Relaxed structures from a DFT study of interstitial Be at the As core of the 30° Shockley partial in BAs (F-43m)

They can include metastable forms and reference structures, such as a clean host or a free molecule. Learned potentials proposed many of the starting structures, and made any amorphous part.

The host after the guest has left (288 As and 288 B atoms), relaxed in r2SCAN:
576
Lattice="18.0959 -16.6167 0.8433 17.1672 16.6167 -0.6945 0 0 13.5337" pbc="T T T"
As 10.555 7.937 -0.272
B 12.527 8.629 -0.172
B 24.273 8.695 -0.196
B 14.599 3.118 -0.076
B 20.455 3.122 -0.052
As 14.539 5.182 -0.125
As 20.408 5.194 -0.094
B 16.492 5.873 -0.097
B 22.347 5.902 -0.134
As 16.467 7.941 -0.104
As 22.331 7.973 -0.138
B 18.421 8.632 -0.096
As 12.541 10.715 -0.147
As 18.421 10.7 -0.066
B 14.516 11.397 -0.081
B 20.371 11.394 -0.084
As 18.522 2.422 -0.031
As 14.559 13.473 -0.009
As 20.376 13.46 -0.029
B 16.531 14.168 0.021
B 22.663 -2.406 0.217
As 9.195 -3.048 0.295
As 24.714 -5.863 0.376
B 9.064 -5.152 0.439
As 26.687 -3.019 0.42
As 7.114 -5.853 0.522
B 26.683 -5.136 0.469
B 5.147 -2.469 0.614
B 28.703 -2.373 0.777
As 5.276 -0.396 0.802
B 3.367 0.34 0.875
B 8.698 -1.022 1.045
As 34.758 -0.355 0.987
B 32.846 0.356 1.027
As 3.552 2.419 1.03
B 5.569 3.048 1.117
As 28.849 -0.29 1.16
As 5.61 5.147 1.179
B 29.111 3.198 1.298
As 29.138 5.25 1.323
B 7.59 5.825 1.315
As 9.613 2.218 1.439
B 25.254 5.936 1.446
B 9.567 8.647 1.385
As 27.18 2.534 1.488
B 11.579 3.027 1.531
As 11.55 5.127 1.478
As 23.327 5.211 1.542
B 13.521 5.844 1.546
As 13.509 7.929 1.535
As 25.244 7.991 1.457
B 9.886 0.082 1.6
As 15.588 2.417 1.643
As 21.442 2.43 1.64
B 17.532 3.112 1.649
B 23.365 3.141 1.581
As 17.478 5.182 1.604
B 19.426 5.878 1.598
As 19.4 7.949 1.592
B 15.476 8.622 1.583
B 21.351 8.649 1.567
As 15.483 10.7 1.613
As 21.338 10.724 1.597
B 17.446 11.391 1.636
As 19.613 -0.345 1.748
As 25.4 -0.29 1.75
B 15.702 0.346 1.749
B 21.542 0.355 1.72
As 17.476 13.466 1.703
B 19.43 14.161 1.707
As 13.776 -0.352 1.763
As 15.786 -14.169 1.86
B 17.745 -13.473 1.854
As 17.798 -11.401 1.91
B 19.763 -10.716 1.929
As 19.784 -8.641 1.948
B 15.872 -7.94 1.939
As 15.861 -5.872 1.919
B 17.808 -5.182 1.911
As 11.933 -3.126 1.889
As 17.767 -3.111 1.856
B 13.861 -2.423 1.855
B 19.71 -2.419 1.858
B 13.915 -10.689 1.958
As 13.924 -8.627 1.969
B 21.751 -7.96 1.992
As 21.745 -5.878 1.969
B 11.961 -5.188 1.97
B 23.706 -5.178 2.031
As 23.673 -3.095 1.959
B 25.622 -2.356 2.019
As 25.699 -8.683 2.136
B 10.021 -7.936 2.076
As 10.017 -5.869 2.084
As 27.677 -5.864 2.205
B 6.138 -5.2 2.248
B 27.166 0.579 2.174
B 29.66 -5.197 2.376
As 5.96 -3.125 2.35
As 29.699 -3.114 2.453
B 31.699 -2.44 2.534
As 2.356 -0.362 2.536
As 7.603 -1.38 2.586
B 6.192 0.189 2.642
B 0.443 0.349 2.564
As 31.894 -0.353 2.704
B 30.021 0.355 2.78
As 6.569 2.28 2.822
As 30.077 2.461 2.93
As 8.583 5.082 3.038
B 28.167 5.944 3.034
B 8.591 2.941 3.065
B 26.209 3.3 3.139
As 26.209 5.307 3.133
B 10.552 5.823 3.136
As 10.551 7.93 3.109
B 22.346 5.887 3.246
As 22.321 7.951 3.243
B 12.523 8.626 3.212
B 24.263 8.645 3.178
As 12.536 10.715 3.239
As 12.612 2.385 3.274
As 24.329 2.468 3.276
B 14.571 3.094 3.307
B 20.458 3.115 3.33
As 14.522 5.166 3.258
As 20.408 5.185 3.288
B 16.48 5.861 3.286
As 16.458 7.932 3.278
B 18.412 8.624 3.289
As 18.408 10.691 3.32
B 14.51 11.396 3.308
B 20.353 11.386 3.315
As 16.697 -0.348 3.445
B 12.724 0.322 3.43
B 18.628 0.346 3.432
B 24.365 0.375 3.387
As 18.524 2.418 3.351
As 20.32 13.449 3.408
As 14.549 13.474 3.383
B 16.519 14.167 3.416
As 18.693 -14.177 3.536
B 16.777 -2.419 3.533
As 10.779 -0.41 3.451
As 22.484 -0.334 3.451
B 14.844 -13.459 3.578
B 20.672 -13.483 3.563
As 14.88 -11.391 3.628
As 20.734 -11.411 3.622
B 16.832 -10.704 3.61
As 16.847 -8.634 3.627
B 18.803 -7.948 3.633
As 18.793 -5.876 3.614
B 14.881 -5.183 3.609
B 20.748 -5.189 3.638
As 14.841 -3.115 3.551
As 20.705 -3.114 3.577
B 10.92 -2.447 3.591
B 22.649 -2.407 3.603
B 22.716 -10.744 3.685
As 22.739 -8.655 3.7
As 11.004 -8.623 3.739
B 12.95 -7.937 3.671
As 12.94 -5.877 3.65
B 24.712 -7.967 3.791
As 24.717 -5.865 3.757
B 8.996 -5.194 3.77
B 26.69 -5.144 3.848
As 26.702 -3.034 3.796
As 7.081 -5.911 3.906
As 8.996 -3.101 3.889
B 27.227 0.574 3.998
B 5.054 -2.469 4.098
B 28.731 -2.39 4.138
As 5.129 -0.383 4.255
B 3.273 0.36 4.269
As 34.73 -0.354 4.402
As 28.981 -0.314 4.419
B 32.813 0.354 4.442
As 3.527 2.431 4.412
B 5.552 3.069 4.475
As 5.6 5.159 4.539
B 29.131 3.204 4.646
As 27.212 2.525 4.718
As 29.145 5.252 4.694
B 7.588 5.818 4.687
B 9.566 8.647 4.767
As 9.622 2.327 4.866
B 11.595 3.065 4.926
As 11.557 5.148 4.866
As 23.322 5.207 4.934
B 13.525 5.852 4.931
B 25.251 5.929 4.857
As 13.511 7.932 4.919
As 25.238 7.979 4.858
B 21.337 8.624 4.95
As 25.527 -0.275 5.009
As 15.581 2.41 5.021
As 21.437 2.427 5.032
B 17.525 3.104 5.028
B 23.359 3.139 4.971
As 17.472 5.174 4.986
B 19.418 5.867 4.98
As 19.391 7.933 4.975
B 15.477 8.622 4.967
As 15.483 10.697 4.998
As 21.325 10.683 4.98
B 17.442 11.389 5.024
As 13.76 -0.361 5.121
As 19.602 -0.347 5.149
B 15.69 0.34 5.11
B 21.523 0.353 5.129
As 17.458 13.463 5.101
B 19.396 14.164 5.113
B 17.738 -13.472 5.245
As 17.765 -3.113 5.239
B 13.846 -2.428 5.227
B 19.707 -2.42 5.244
B 9.78 0.274 5.191
As 15.776 -14.17 5.252
As 17.794 -11.401 5.295
B 13.919 -10.688 5.335
B 19.76 -10.714 5.314
As 13.926 -8.628 5.35
As 19.784 -8.639 5.331
B 15.873 -7.94 5.321
As 15.861 -5.874 5.302
As 21.749 -5.874 5.35
B 11.953 -5.204 5.346
B 17.807 -5.184 5.294
As 11.915 -3.146 5.288
As 23.688 -3.084 5.336
B 10.016 -7.956 5.44
B 21.752 -7.956 5.373
As 10.014 -5.893 5.446
B 23.713 -5.172 5.41
B 25.648 -2.344 5.381
As 25.699 -8.686 5.513
As 27.673 -5.863 5.59
B 6.098 -5.25 5.626
B 8.025 -2.564 5.622
As 6.083 -3.206 5.693
B 29.653 -5.192 5.766
As 29.685 -3.103 5.849
B 31.678 -2.432 5.929
As 8.001 -0.555 5.915
As 2.33 -0.359 5.934
B 6.176 0.324 5.911
B 0.439 0.355 5.961
As 31.793 -0.338 6.122
B 29.847 0.391 6.204
As 6.514 2.384 6.19
As 30.025 2.476 6.322
As 8.575 5.121 6.433
B 28.173 5.924 6.412
B 8.568 3.012 6.467
B 26.27 3.129 6.511
As 26.243 5.213 6.51
B 10.553 5.84 6.523
As 10.552 7.939 6.493
As 14.529 5.173 6.642
B 22.339 5.883 6.631
As 22.317 7.944 6.627
B 12.526 8.629 6.595
B 24.257 8.648 6.563
As 12.539 10.715 6.621
B 24.518 0.387 6.735
As 12.633 2.397 6.659
As 18.516 2.415 6.734
As 24.352 2.449 6.651
B 14.583 3.102 6.691
B 20.45 3.114 6.713
As 20.401 5.182 6.672
B 16.485 5.864 6.67
As 16.462 7.936 6.663
B 18.417 8.625 6.673
As 18.415 10.696 6.704
B 14.513 11.396 6.69
B 20.366 11.386 6.692
As 16.674 -0.351 6.825
As 22.569 -0.335 6.81
B 12.802 0.327 6.803
B 18.604 0.343 6.815
As 14.55 13.473 6.766
As 20.378 13.455 6.759
B 16.515 14.168 6.803
As 18.693 -14.173 6.923
As 14.833 -3.12 6.93
B 16.77 -2.422 6.911
As 10.902 -0.393 6.861
B 14.82 -13.466 6.967
B 20.67 -13.474 6.952
As 14.871 -11.395 7.013
As 20.732 -11.405 7.008
B 16.827 -10.707 6.995
As 16.846 -8.636 7.01
B 18.803 -7.949 7.016
As 12.934 -5.888 7.035
As 18.797 -5.876 6.995
B 14.875 -5.188 6.989
B 20.753 -5.186 7.019
As 20.716 -3.11 6.955
B 10.943 -2.474 6.99
B 22.666 -2.408 6.981
B 22.715 -10.742 7.065
As 22.739 -8.654 7.08
As 11 -8.633 7.121
B 12.947 -7.948 7.052
As 24.715 -5.863 7.139
B 24.712 -7.967 7.172
B 9.05 -5.295 7.176
B 26.683 -5.136 7.234
As 9.052 -3.28 7.193
As 26.687 -3.019 7.186
As 7.086 -5.928 7.281
B 5.152 -2.473 7.418
B 28.702 -2.372 7.544
As 5.204 -0.375 7.573
B 3.318 0.352 7.636
As 34.736 -0.354 7.774
B 32.832 0.358 7.807
As 3.536 2.434 7.796
As 28.848 -0.289 7.928
B 5.547 3.106 7.873
As 5.596 5.182 7.933
B 29.11 3.2 8.067
As 29.136 5.253 8.092
B 7.584 5.843 8.08
As 9.655 2.358 8.243
As 11.569 5.165 8.249
B 25.253 5.925 8.213
As 25.243 7.972 8.223
B 9.567 8.654 8.151
As 27.178 2.536 8.257
B 11.617 3.087 8.308
B 23.364 3.137 8.347
As 23.325 5.204 8.309
B 13.533 5.864 8.315
As 13.517 7.942 8.303
B 21.343 8.629 8.332
As 15.587 2.413 8.408
As 21.442 2.426 8.405
B 17.529 3.107 8.413
As 17.476 5.177 8.371
B 19.421 5.87 8.365
As 19.397 7.937 8.359
B 15.482 8.63 8.351
As 15.488 10.705 8.382
As 21.34 10.69 8.359
B 17.451 11.395 8.406
As 8.096 -0.555 8.513
As 13.77 -0.361 8.524
As 19.617 -0.347 8.508
As 25.4 -0.289 8.517
B 9.919 0.308 8.527
B 15.697 0.342 8.505
B 21.544 0.353 8.483
As 17.485 13.469 8.475
B 19.444 14.164 8.477
As 15.78 -14.168 8.632
B 17.739 -13.469 8.627
As 17.775 -3.114 8.612
B 13.862 -2.432 8.616
B 19.715 -2.421 8.618
As 17.795 -11.399 8.68
B 13.916 -10.693 8.723
B 19.76 -10.712 8.7
As 13.925 -8.634 8.733
As 19.783 -8.639 8.716
B 15.873 -7.944 8.703
As 15.863 -5.877 8.682
As 21.746 -5.877 8.734
B 11.959 -5.21 8.734
B 17.81 -5.185 8.674
As 11.937 -3.145 8.672
As 23.673 -3.095 8.725
B 10.029 -7.974 8.841
B 21.75 -7.958 8.757
As 10.028 -5.935 8.847
B 23.707 -5.179 8.797
B 8.069 -2.561 8.839
B 25.622 -2.356 8.786
As 25.698 -8.672 8.901
B 27.165 0.581 8.944
As 27.676 -5.86 8.972
B 6.117 -5.245 8.999
As 6.128 -3.195 9.046
B 29.659 -5.195 9.144
As 29.695 -3.112 9.223
B 6.349 0.313 9.222
B 31.693 -2.438 9.306
As 2.373 -0.359 9.311
B 0.453 0.351 9.344
As 31.887 -0.351 9.48
B 30.016 0.357 9.554
As 6.559 2.38 9.553
As 30.074 2.464 9.701
B 8.591 3.021 9.847
As 8.585 5.129 9.815
B 28.167 5.945 9.811
B 26.207 3.302 9.91
As 26.208 5.309 9.905
B 10.56 5.848 9.907
As 10.556 7.946 9.878
B 24.27 8.644 9.946
As 12.636 2.402 10.044
As 24.328 2.469 10.045
As 14.533 5.177 10.026
B 22.348 5.886 10.014
As 16.467 7.94 10.046
As 22.326 7.949 10.01
B 12.528 8.636 9.98
As 12.54 10.722 10.007
As 18.529 2.419 10.116
B 14.588 3.106 10.076
B 20.461 3.116 10.096
As 20.41 5.185 10.055
B 16.488 5.869 10.053
B 18.423 8.631 10.055
As 18.427 10.702 10.084
B 14.515 11.401 10.076
B 20.382 11.393 10.07
As 20.415 13.463 10.133
As 16.715 -0.348 10.198
As 22.483 -0.334 10.217
B 12.777 0.333 10.197
B 18.639 0.347 10.19
B 24.363 0.375 10.155
As 14.552 13.477 10.15
B 16.524 14.17 10.18
As 18.695 -14.175 10.307
B 14.843 -13.457 10.35
B 20.674 -13.48 10.336
As 14.876 -3.12 10.299
As 20.706 -3.115 10.343
B 16.799 -2.421 10.285
As 10.851 -0.392 10.251
As 14.879 -11.39 10.398
As 20.733 -11.407 10.393
B 16.831 -10.703 10.38
As 16.847 -8.634 10.395
B 12.955 -7.947 10.435
B 18.803 -7.947 10.402
As 12.949 -5.893 10.412
As 18.793 -5.876 10.381
B 14.888 -5.188 10.37
B 20.748 -5.19 10.406
B 10.958 -2.46 10.354
B 22.649 -2.407 10.37
B 22.713 -10.733 10.455
As 11.006 -8.623 10.519
As 22.738 -8.649 10.469
As 24.716 -5.862 10.525
B 9.042 -5.229 10.541
As 9.038 -3.178 10.5
B 24.711 -7.962 10.56
B 26.689 -5.142 10.616
As 26.7 -3.033 10.565
As 7.099 -5.919 10.661
B 5.209 -2.473 10.791
B 27.223 0.576 10.769
B 28.728 -2.389 10.907
As 5.357 -0.391 10.925
B 3.422 0.339 10.987
As 34.743 -0.354 11.172
As 28.976 -0.313 11.19
B 32.82 0.355 11.214
As 3.561 2.424 11.168
B 5.564 3.091 11.243
As 5.606 5.172 11.311
B 29.129 3.207 11.418
As 27.211 2.527 11.488
As 29.144 5.254 11.468
B 7.59 5.838 11.464
B 9.568 8.654 11.538
As 9.645 2.347 11.625
As 11.569 5.162 11.633
B 25.253 5.944 11.63
As 25.245 7.999 11.632
B 11.613 3.084 11.691
B 23.36 3.145 11.741
As 23.325 5.215 11.703
B 13.534 5.863 11.698
B 19.426 5.875 11.746
As 13.518 7.941 11.685
As 19.401 7.942 11.742
B 15.484 8.629 11.733
B 21.347 8.636 11.715
As 21.345 10.695 11.743
As 25.524 -0.275 11.777
As 15.599 2.419 11.787
As 21.439 2.431 11.799
B 17.537 3.114 11.795
As 17.481 5.183 11.753
As 15.493 10.704 11.762
B 17.456 11.396 11.785
As 17.489 13.469 11.847
B 19.444 14.167 11.838
As 13.832 -0.354 11.87
As 19.603 -0.345 11.916
B 9.875 0.295 11.926
B 15.737 0.349 11.865
B 21.524 0.355 11.896
As 15.78 -14.169 12.022
B 17.742 -13.472 12.015
As 12.017 -3.152 11.995
As 17.769 -3.112 12.005
B 13.914 -2.427 11.966
B 19.709 -2.419 12.011
As 17.796 -11.401 12.065
B 13.919 -10.686 12.106
B 19.762 -10.715 12.085
As 13.927 -8.627 12.12
As 19.785 -8.64 12.101
B 21.752 -7.958 12.146
B 15.873 -7.939 12.09
As 15.863 -5.873 12.07
As 21.749 -5.875 12.121
B 11.979 -5.204 12.102
B 17.809 -5.183 12.062
As 23.685 -3.083 12.105
B 25.646 -2.343 12.15
B 10.023 -7.929 12.232
As 10.024 -5.86 12.23
B 23.712 -5.172 12.18
B 8.089 -2.559 12.195
As 25.7 -8.675 12.286
As 27.674 -5.859 12.359
B 6.121 -5.237 12.381
As 6.153 -3.199 12.437
B 29.654 -5.189 12.533
As 29.686 -3.102 12.616
As 8.126 -0.578 12.64
B 31.68 -2.431 12.693
As 2.423 -0.363 12.666
B 0.499 0.35 12.709
B 6.301 0.316 12.678
As 31.795 -0.338 12.887
As 6.545 2.375 12.946
B 29.847 0.39 12.971
As 30.027 2.474 13.089
B 8.576 3.001 13.23
As 8.582 5.113 13.2
B 28.173 5.933 13.187
B 26.269 3.133 13.28
As 26.243 5.22 13.279
B 10.554 5.836 13.29
As 12.66 2.409 13.42
As 24.351 2.452 13.419
As 11.064 -0.378 13.542
B 12.906 0.36 13.538
B 24.516 0.388 13.503
B 11.107 -2.449 13.636
As 16.684 -0.347 13.597
As 22.566 -0.333 13.579
B 18.61 0.348 13.586
As 18.711 -14.177 13.685
B 14.821 -13.465 13.735
B 20.69 -13.489 13.714
As 14.846 -3.114 13.698
As 20.712 -3.109 13.726
B 16.779 -2.419 13.683
As 14.872 -11.393 13.782
As 20.741 -11.415 13.774
B 22.723 -10.755 13.843
B 16.827 -10.706 13.763
As 16.846 -8.634 13.779
B 12.949 -7.94 13.823
B 18.803 -7.947 13.785
As 12.939 -5.879 13.802
As 18.795 -5.874 13.765
B 14.88 -5.183 13.759
B 20.751 -5.185 13.789
As 22.742 -8.661 13.856
As 11 -8.621 13.897
B 24.712 -7.966 13.945
